First-principles data

Calculations on the loss of one O atom from adsorbed OSiO to the Ru(0001) surface, leaving SiO* and O* with r2SCAN+rVV10//rev-vdW-DF2 (remark: the same calculation in rev-vdW-DF2 missed its lab check) yield an activation barrier relative to the adsorbed reactant of 0.85 eV.
With rev-vdW-DF2, we obtain for the step acac → CH3C(O)CC(CH3)O + H with all species adsorbed on molybdenum (110) (acac: acetylacetonate) (remark: this method missed its lab check) an activation barrier relative to the adsorbed reactant of 0.48 eV.